| formula | space group | case | functional | remark | emission width at 0 K (hole capture at charge 0) [eV] |
|---|---|---|---|---|---|
| monoclinic HfO2 | P21/c | Br dopant on an O site, on O bonded to 3 Hf at 2.08 Å on average, magnetization 0 μB per cell at charge +1 and 1 μB per cell at charge 0 | hybrid DFT (HSE06) | the host also self-traps holes; such values missed their lab check | 0.51 |